First-principles data

hydroxylated monoclinic HfO2(001) surface (7.6 bridging OH/nm²), surface O atom (bonded to H and Hf, and to Hf of the adsorbate; 0.8 Å above the adsorbate-free surface's top heavy atom) beside the adsorbed product of the step O-H* + (O)2Hf(NEtMe)2* → (O)3Hf(NEtMe)* + HNEtMe (earlier: Hf(NEtMe)4 binds at O-H and loses NEtMe as HNEtMe, then the grafted group loses NEtMe as HNEtMe to another O-H), adsorbed at a surface density of 0.95 × 10¹⁴ per cm² by r2SCAN+rVV10 (remark: the product may have lower forms) -> bond length O-H 0.96 Å, bond length O-Hf 2.21 Å, bond length O-Hf (to the adsorbate) 2.09 Å
SiO2/Si(110), O atom (bonded to 2 Si at 1.61 to 1.65 Å with an angle of 145°; 4.0 Å from the defect's centre; 0.4 Å into the amorphous SiO2 from the interface) at interstitial O (charge 0; 2.0 Å into the Si from the interface) in a stack by r2SCAN ΔSCF on HSE06 geometries (remark: atoms' shifts narrowly missed their lab check; one small model of the interface) -> core-level O 1s binding-energy shift (relative to the same atom without the defect) 0.09 eV
amorphous In-Ga-Zn-O (In:Ga:Zn = 1:3:6), Ga atom (bonded to 4 O at 1.82 to 1.95 Å), sample 8, generated by quenching, no defect introduced by r²SCAN (remark: such values missed their lab check; a learned potential made the glass) -> quadrupole coupling C_Q of ⁷¹Ga 19.8 MHz, field-gradient asymmetry η 0.89
missing nitrogen atom with 2 added hydrogen atoms near the Al0.25Ga0.75N(0001)/Al2O3 interface, 1.5 Å deep in Al0.25Ga0.75N, interface 1, Ga-face (0001) Al0.25Ga0.75N/Al2O3 by HSE06 (remark: one site in one model; the defect moves or rebonds away from this site; includes a wider rearrangement of the stack; a lower state of another sort isn't counted; an unsure charge correction; its depth differs with its charge; not checked against measurements) -> passivation reaction energy (negative if exothermic) exchanging atoms with H2 molecules (Fermi level at mid-gap of Al0.25Ga0.75N) 0.64 eV
NiSi2 (Fm-3m), N trapped at a vacancy of Ni by r2SCAN+rVV10 on rescaled r2SCAN geometries (remark: not checked against measurements) -> log10 of the vacancies per host atom needed to trap half of the N (100 °C) -17.3, log10 of the vacancies per host atom needed to trap half of the N (400 °C) -9.8, log10 of the vacancies per host atom needed to trap half of the N (800 °C) -6.3
Ru2Al3 (I4/mmm, tetragonal), substitutional Sc on the Ru site (Sc_Ru), chemical-potential range limited by precipitation of the pure elements or by vacancies forming spontaneously, without other compounds as competing phases by optB86b-vdW on r2SCAN geometries (remark: not checked against measurements) -> solution energy (Ru-rich, Sc from bulk Sc) 1.19 eV, solution energy (Al-rich, Sc from bulk Sc) -0.48 eV
zinc-blende InP (F-43m), Si on In's site next to a vacancy of P, charge +1, spin 1/2, about Cs symmetry, nucleus: In with 3 P at 2.59 to 2.67 Å and 1 In at 3.22 Å, 4.13 Å from the atom with the most spin, mean of 2 alike by DD-PBE0 on HSE06 geometries -> net spin on the atom (in its Voronoi cell) 0.025 electrons
gaseous Mo(NH2)Cl3 by ωB97M-V//ωB97X-D3(BJ) -> ground-state spin multiplicity 3